Simulation summary

r²SCAN+rVV10 run on O(2×1)/Mo(110) with threefold-hollow adsorption at θ_O = 0.5, surface Mo atom (bonded to O and 10 Mo, and to N of the adsorbate; 1.0 Å below the adsorbate-free surface's top heavy atom) beside intact adsorbed Ti(NMe2)4, adsorbate coverage of 0.89 per nm² (remark: at best metastable, as a reacted form is lower) finished: bond length Mo-O = 2.09 Å, shortest bond length Mo-Mo = 2.58 Å, longest bond length Mo-Mo = 3.33 Å, bond length Mo-N (to the adsorbate) = 2.35 Å